Calculated properties

Q: What does DFT-r2SCAN give for the point defect V_{Ti}[0] in titanium nitride (TiN) (32-atom host supercell, N-rich regime) (remark: doubtful: it includes the strain energy of another functional's geometry)?
A: The formation energy is -0.49 eV.

Task: estimate the DFT-r2SCAN result for the (001) Rh1 Ru2 surface (C2/m) (12.3 Å thick layer).
Answer: mean distance to the nearest neighbour 2.613 Å, distance between the film's outermost nuclei 10.51 Å and shortest distance between two atoms 2.574 Å

Q: What does DFT-PBEsol give for the (100) surface of NbP2 (C2/m) (3.9 Å film)?
A: The surface energy is 2.32 J/m².

Task: estimate the DFT-PBEsol result for the (100) surface of Mg2CdO3 (C2/m) (6.6 Å film).
Answer: surface energy 0.68 J/m²

Q: What does PBE+D3(BJ) give for Bi1 In1 Te3 (C2/m)?
A: The mean spacing of the layers is 9.889 Å.

Q: What does DFT-PBE give for the (110) surface of WGeSi (I4mm) (9.2 Å film)?
A: The work function is 4.37 eV.

Q: What does SevenNet-0 (machine-learned potential) give for the (001) C49-titanium disilicide surface (5.4 Å thick layer)?
A: The surface energy is 1.52 J/m².

Task: estimate the DFT-PBEsol result for Al1 Ga1 N2 (P3m1).
Answer: lattice constant a 3.147 Å, lattice constant c 5.096 Å, density 4.739 g/cm³, mean distance to the nearest neighbour 1.909 Å and mean distance from Al to its 4 nearest neighbours 1.904 Å

Task: estimate the HSE06@PBE result for a sheet of S2 Se4 Sn3 (R3) (layer number N = 1) (remark: doubtful).
Answer: ionization energy 6.73 eV

Q: What does DFT-r2SCAN give for a neutral Hg vacancy in HgSnCO (R3m) (64-atom cell) (remark: doubtful: the moment doesn't fit the electron count, so bands are partly filled on this k-mesh)?
A: The net spin moment of the cell is 1.5 μB and the largest spin moment on one atom is 0.570 μB.

Task: estimate the DFT-r2SCAN result for Pd1 S1 Se1 (P2₁3).
Answer: density of states within about 0.4 eV of the Fermi level 0.545 states/eV per atom

Q: What does DFT-PBEsol give for a (110) film of Al1 Mg1 Sc2 (about 7 Å thick, with zinc in place of the outermost magnesium)?
A: The mean distance to the nearest neighbour is 2.889 Å, the height between the outermost atoms is 4.794 Å and the distance from a replaced site to the nearest atom of the rest of the film is 2.812 Å.

Task: estimate the MACE-MPA-0 (machine-learned potential) result for the point defect W_{Sn} in Re1 S3 Se1 Sn1 (P3m1) (site fraction 1/4) (remark: doubtful: it includes the strain energy of another functional's geometry).
Answer: substitution energy -1.16 eV

Q: What does DFT-PBEsol give for Al1 In2 Sb3 (I4̄m2)?
A: The formation energy is -0.08 eV per atom.

Q: What does PET-OMat-S (machine-learned potential) give for the point defect Ge_{In} in delafossite copper indium oxide (site fraction 1/7)?
A: The substitution energy is 0.85 eV.

Q: What does DFT-r2SCAN give for the point defect Nb_{Te} in Rb2 Se4 Te1 (C2/m) (doped with 25% niobium)?
A: The net spin moment of the cell is 1 μB and the largest spin moment on one atom is 0.747 μB.

Task: estimate the DFT-PBEsol result for the (100) face of zirconium titanate (ZrTiO₄) (Pmma) (5.8 Å thick layer).
Answer: surface energy 0.86 J/m²

Q: What does revPBE give for Fe1 Ru3 (Pm3̄m)?
A: The density of states within about 0.4 eV of the Fermi level is 1.103 states/eV per atom, the spin polarisation near the Fermi level is -9.53 % and the largest spin moment on one atom is 1.673 μB.

Q: What does DFT-PBEsol give for the (11-20) surface of Al4P2AsSb (R3m) (8.0 Å film)?
A: The electron affinity is 4.37 eV.

Task: estimate the r2SCAN+D3(BJ) result for a sheet of Sb3GaSe4Te2 (Cm) (2 layers).
Answer: computed band gap 0.24 eV

Task: estimate the SevenNet-l3i5 (machine-learned potential) result for the (112̄0) Al1 B3 N4 surface (P3m1) (4.0 Å thick layer).
Answer: surface energy 1.06 J/m²

Q: What does DFT-PBE give for the point defect V_{Hf}[0] in C2 Hf1 Ta1 (P6̄m2) (cell size N_atoms = 32)?
A: The mean outward shift of the defect site's first shell of neighbours is 0.026 Å and the largest shift of a host atom is 0.094 Å.

Task: estimate the PET-OMat-S (machine-learned potential) result for the point defect Br_{S} (next to 4 Hf and 1 Zr) in Ge2 Hf1 S2 Zr1 (P4mm) (site fraction 1/8).
Answer: substitution energy 1.54 eV

Q: What does WC give for a neutral Al vacancy (site 3 of 6) in Al3AsSb2 (P3m1) (48-atom cell, from the pure elements) (remark: doubtful: it includes the strain energy of another functional's geometry)?
A: The formation energy is 2.57 eV.

Task: estimate the DFT-PBE result for Mg4SnSi3N8 (P3m1).
Answer: electron effective mass 0.23 electron masses

Q: What does DFT-PBEsol give for Hg2 Pd3 Pt1 Te6 (C2/m)?
A: The density of states within about 0.4 eV of the Fermi level is 0.307 states/eV per atom and the energy of mixing from Pt2HgTe3 and Pd2HgTe3 in the P-3m1 structure is 1.403 meV/atom.

Q: What does DFT-PBEsol give for a (110) film of Hg1 Pd1 (about 11 Å thick, with indium in place of the outermost mercury) (remark: doubtful)?
A: The density of states within about 0.2 eV of the Fermi level is 0.370 states/eV per atom.

Task: estimate the PBE+D3(BJ) result for a sheet of S1 Sb2 Te2.
Answer: ionization energy 5.05 eV

Q: What does PET-OMat-S+D3(BJ) (machine-learned potential) give for Ga2TeSe (P3m1)?
A: The volume is 27.1 Å³ per atom.

Q: What does DFT-r2SCAN give for the (100) Ge2 Ni1 Pd1 surface (Pmn2₁) (5.4 Å thick layer)?
A: The work function is 4.45 eV.

Q: What does HSE06@PBE give for the (010) Al1 As4 Ga3 surface (Cm) (4.1 Å thick layer)?
A: The ionization energy is 5.98 eV.

Q: What does DFT-r2SCAN give for Be2YN2Br (P-6m2)?
A: The lattice constant a is 3.154 Å and the lattice constant c is 8.719 Å.